Calculated properties

At the r2SCAN on r2SCAN+rVV10 geometries level, the adsorbed product of the step O-Sb(NMe2)2* + H2S → O-Sb(NMe2)(SH)* + HNMe2 (earlier: Sb(NMe2)3 binds at O-H and loses NMe2 as HNMe2) on α-cristobalite SiO2 (101) with silanol number αOH = 4.9 nm⁻² (single silanols) (θ = 0.61 nm⁻²) (remark: the product may have lower forms) shows an E_vac(with adsorbate) − E_vac(without adsorbate) of -0.47 eV. According to PBE0-D3(BJ) on r2SCAN+rVV10 geometries, the reaction Te-O + NH3 → Te-NH2 + H-O of one molecule with one Te-O bond in TeO2 in the amorphous state (at a typical Te–O–Te linkage of 123°, breaking bond 1.99 Å, target Te bonded to 4 O, leaving O to 2 Te) (remark: not checked against measurements; a learned potential made the glass; other bonds change too) has an encounter complex energy relative to the infinitely separated molecule and glass of 0.03 eV. At the r2SCAN on HSE06 geometries level, Ca on Hf's site next to N on O's site in monoclinic HfO2 (P21/c) (charge +1, spin 1, on the O site with 3 Hf at a mean 2.08 Å, about C1 symmetry, nucleus: O with 4 Hf at 2.13 to 2.28 Å, 2.54 Å from the atom with the most spin) (remark: in a test radical the isotropic part was over 25% off the all-electron value) shows an isotropic ¹⁷O HFCC of -3.13 MHz and a uniaxial hyperfine constant b of the oxygen-17 nucleus (A∥ = a + 2b) of -1.98 MHz. At the RPBE//rev-vdW-DF2 level, the elementary step CH3CH2OH* → CH3CH2O* + H* on the Rh(111) surface precovered by 2.5 Me-amd nm⁻² (1.57 nm² cell, Me-amd: N,N'-dimethylacetamidinate) shows a reverse activation barrier from the separately adsorbed products of 0.77 eV. According to r²SCAN, F-43m BAs with [Te_As] = 2.3×10²¹ cm⁻³ (6.25% of As sites) (periodic neutral impurities, r2SCAN lattice of the undoped host, spin-orbit coupling neglected) (remark: not checked against measurements) has a Fermi level position above the conduction band edge of the undoped host in the rigid-band approximation (RBA) at the same electron count of 0.440 eV and a rigid-band DOS at EF of the host at the same n-type carrier concentration of 9.4e+21 per eV per cm³. According to HSE06 ΔSCF on r2SCAN geometries, the metal atom (of those within 4 Å) whose 1s level changes most at an O vacancy (charge +2) in amorphous InGaZnO4 (cooled at 270 K/ps) (remark: not checked against measurements; a learned potential made the glass; without the cell's charged background, about 0.2 eV higher per unit of positive charge; some sites include a lasting rearrangement of the glass) has a mean Zn 2p core-level binding-energy shift over 12 Zn sites (relative to the Zn mean in the defect-free film) of 0.55 eV, a minimum Zn 2p core-level shift (CLS) across 12 Zn sites, referenced to the mean Zn binding energy in the defect-free film of -0.33 eV, a Zn 2p BE shift vs. the defect-free film's Zn mean (highest of 12 sites occupied by Zn) of 1.01 eV and a ΔEB(Zn 2p) relative to the Zn average in the defect-free film (mean of the 7 sites coordinated to 4 O) of 0.52 eV. At the r2SCAN+rVV10 level, polar orthorhombic (Pca21) ZrO2 with La on 6.25% of the cation sites and Ta on 6.25% of the cation sites (epitaxial constraint: polar phase (001), biaxial strain 0%, orientation of lowest energy for this phase, 1 SQS, Zr28La2Ta2O64) (remark: not checked against measurements) shows a smallest pseudocubic lattice constant of 5.097 Å, a second-longest pseudocubic lattice parameter of 5.116 Å and a longest edge of the pseudocubic cell of 5.290 Å. At the HSE06 level, a substitutional titanium impurity at the aluminum site adjacent to a substitutional carbon impurity at the nitrogen site in wurtzite AlN (P6_3mc, no. 186) (charge -1, spin 1/2, about Cs symmetry, nucleus: Al with 4 N at 1.87 to 1.90 Å, 3.03 Å from the atom with the most spin, mean of 2 alike) (remark: the isotropic part lacks core polarization) shows an isotropic hyperfine parameter a for ²⁷Al of 16.4 MHz and a b(²⁷Al) = (A∥ − A_iso)/2 of 0.83 MHz. At the LAK on r2SCAN geometries level, a Ga atom (bonded to 5 O; 2.48 Å from the defect) at interstitial H (charge -1; as a hydroxyl; nearest metals Ga at 2.5 Å, Ga at 2.5 Å, Ga at 2.6 Å, Ga at 2.6 Å and Ga at 2.9 Å) in amorphous In-Ga oxide (In:Ga = 1:5) (remark: such values missed their lab check; a learned potential made the glass; metals trap two of the electrons, and in HSE06 such forms are almost never as stable as charge +1; includes a lasting rearrangement of the glass) shows a ⁷¹Ga NMR quadrupolar coupling parameter C_Q of -21.6 MHz. At the r2SCAN+rVV10 level, isolated Sb_ad on Cl:Si(100)-(2×1) (one Si–Cl bond per dimer atom) (remark: the adatom is metastable, as it's lower once it enters or rearranges the surface) shows a shortest interatomic distance to Cl at the equilibrium adsorption site (lowest in energy) of 3.91 Å, a vertical distance above the outermost atom of the clean surface, at the minimum-energy site of 2.82 Å, a Bader charge at the most stable site of 0.06 e and an unsigned Hirshfeld spin moment of the adatom in its ground-state adsorption site of 2.84 μ_B. According to HSE06, a substitutional chromium impurity at the germanium site in Ge4Se3S (P-1, no. 2) (at the 2i position of the ordered alloy, a site surrounded by 1 S and 2 Se atoms at 2.53 Å on average) (remark: less sure for a partly filled d or f shell; this method missed its lab check) has an E(-/0) - E_VBM of 1.34 eV and an E_CBM - E(-/0) of 0.12 eV. At the r²SCAN level, Cu on Ga's site next to Se on As's site in zinc-blende GaAs (F-43m) (in its lowest form at each charge) shows an E(-/0) - E_VBM of 0.18 eV, a pressure coefficient of ε(0/-1) − EV of -2 meV/GPa and a shift per unit pressure of the (0/-1) trap depth measured from the conduction band edge, EC − ET of 113 meV/GPa. According to r2SCAN-D4//ωB97X-D3(BJ), the reactant complex of the gas-phase ligand exchange NiH(tmeda)Cl + AlH3 → NiH2(tmeda) + AlH2Cl (triplet; tmeda: tetramethylethylenediamine) (remark: not checked against measurements; a ground state's spin is unsure) has an enthalpy at 298 K with respect to the infinitely separated reactants of -166.5 kJ/mol. At the PBE0-D3(BJ)/SMD//B3LYP-D4 level, the aqueous cleavage of the Si-N bond of SiF3-NHSi(NH2)3 (a cluster model of silicon nitride) by acid hydrolysis with H3O⁺ (3 further explicit waters, etchant at 1 mol/L, associative path) (remark: this method missed its lab check) shows a ΔG(separated reactants → reactant complex) at 25 °C of -15.1 kJ/mol, a Gibbs free energy of the first transition state (Si-O bond formation) relative to the separated reactants at 25 °C of -4.3 kJ/mol, a Gibbs energy change from the separated reactants to the first intermediate (adduct) at 25 °C of -27.3 kJ/mol, a ΔG(separated reactants → adduct Int2) at 25 °C of -42.9 kJ/mol, a Gibbs energy ΔG of transition state 3 (hydrogen transfer step) with respect to infinitely separated reactants at 25 °C of -17.5 kJ/mol and a Gibbs free energy of the third intermediate (adduct) relative to the separated reactants at 25 °C of -37.5 kJ/mol. At the HSE06 ΔSCF on r2SCAN+rVV10 geometries level, a C atom (in C6H6N; bonded to H and 2 C; one of 5 alike) of the adsorbed product of the step NH2* + aniline → NHPh* + NH3 on (10-10)-oriented GaN whose outermost Ga atoms each carry one NH2 and whose outermost N atoms each carry one H (θ = 1.01 nm⁻²) (remark: not checked against measurements; the product may have lower forms) shows a core-level C 1s binding-energy shift (relative to C bonded to H and 2 C in gaseous aniline, C-C 1.39 to 1.40 Å) of -1.63 eV. According to r²SCAN, an oxygen self-interstitial adjacent to an oxygen self-interstitial in HfZrO4 (Pc, no. 7) (polar orthorhombic phase, Hf and Zr in alternate (001) planes, charge +2, at a 3-fold site of O, C1 symmetry, local vibrational mode: the 2nd highest of 3, mainly a stretch of O-O) (remark: its lab check passed, but had no case like this; the structure may be metastable in r2SCAN) has a harmonic ν̃(¹⁸O) − ν̃(¹⁶O) with a nearby O and the O with the shortest nearest-neighbour distance of the defect's 3 both substituted of -25.6 1/cm and a change in harmonic vibrational wavenumber when one ¹⁶O located 1.46 Å from the defect's oxygen is replaced by ¹⁸O of -24.6 1/cm. According to r2SCAN+rVV10, a wurtzite-phase Zn0.67Mg0.33O (0001) layer between two grounded Ti-terminated TiB2 (0001) contacts (8 cation planes thick, ordered alloy with zigzag chains of the rarer cation, AlB2-type TiB2 strained to fit the film, single domain, planes counted from the interface that the polarization points away from) (remark: not checked against measurements; the electrode is strained by up to 7.3%; an interface reacted) has an out-of-plane polar cation–anion displacement in cation layer 7 of 0.70 Å and an out-of-plane polar cation–anion displacement in cation layer 8 of -1.47 Å. According to r2SCAN on r2SCAN+rVV10 geometries, a free-standing 6-cation-layer film of hexagonal P-3m1 La2O3 with (0001) faces (p(2×2), bare surfaces, 1 Al_La per 53 Å² cell in the first subsurface cation layer, hkl on a = 3.9, b = 3.9, c = 6.1 Å) (remark: the same calculation in r2SCAN+rVV10 missed its lab check) has a ΔE_seg vs. mid-slab site (< 0 if segregation is favored) of -0.191 eV per Al. According to B3LYP-D4/C-PCM, the aqueous cleavage of the Si-O bond of Si(OSiH3)F2-OSiH3 (a cluster model of SiO2) by water (2 further explicit waters, in pure water, associative path) (remark: this method missed its lab check) has a free energy difference at 25 °C between the two points that fix the ωB97M-V barrier (upper minus lower) of 66.6 kJ/mol. At the LAK on r2SCAN geometries level, an H atom (neighbours Zn at 1.66 Å (which has 3 O), In at 1.86 Å (5 O), Zn at 2.08 Å (3 O); nearest O at 2.43 and 2.50 Å) at an O vacancy holding two H (charge 0; as two H on metals; the missing O was bonded to 4 Zn; nearest metals Zn at 1.9 Å, Zn at 1.9 Å, Zn at 1.9 Å, Zn at 2.2 Å and Ga at 3.5 Å) in amorphous InGaZnO_x (In/Ga/Zn molar ratio 5/1/6) (remark: such values missed their lab check, which had only other elements; a learned potential made the glass) shows a ²H NMR quadrupolar coupling parameter C_Q of 0.075 MHz and an EFG asymmetry parameter η of 0.25. According to HISS, a missing Si atom near the interface of pseudomorphic Si on Si0.75Ge0.25(001) (7.6 Å into Si0.75Ge0.25 from interface 1, site bonded to 1 Ge + 3 Si, EF at the Si0.75Ge0.25 VBM, against Si) (remark: one site in one model; not checked against measurements) has a formation energy for a defect charge of +2 of 4.31 eV, a formation energy for a defect charge of +1 of 4.27 eV, a formation energy for a defect charge of -1 of 5.09 eV and a formation energy for a defect charge of -2 of 6.41 eV. According to ωB97M-V/SMD//B3LYP-D4, the third intermediate in the aqueous cleavage of the Si-O bond of SiF3-OHf(OH)3 (a cluster model of a silicate of Hf) by HF (3 further explicit waters, etchant at 1 mol/L, associative path; at this point: adduct) has a Wiberg bond index of the Si–O bond to the leaving group of 0.49, an IAO partial charge of the central Si of 1.99 e and an IAO partial charge of the leaving oxygen atom of -0.83 e. According to DD-r2SCAN, Hf on Al's site next to interstitial O in α-Al2O3 (R-3c) (in its lowest form at each charge) (remark: not checked against measurements) has an E(-/+) - E_VBM of 4.47 eV, a pressure coefficient of ε(+1/-1) − EV of -2 meV/GPa and a shift per unit pressure of the (+1/-1) trap depth measured from the conduction band edge, EC − ET of 53 meV/GPa. At the G0W0 from r2SCAN + r2SCAN relaxation energies level, H on P's site in InAl3P4 (P-43m) (an ordered alloy) (remark: the host's gap may be too narrow; not converged with the cell's size; not checked against measurements) shows an E(0/2+) - E_VBM of 1.08 eV and an E(-/0) - E_VBM of 2.35 eV.